NbWMo [Fmm2], (010) surface, 4.5 Å film | DFT-LDA | nearest-neighbor distance averaged over all atoms 2.581 Å | vertical distance between the film's topmost and bottommost nuclei 2.320 Å | minimum nearest-neighbour distance 2.517 Å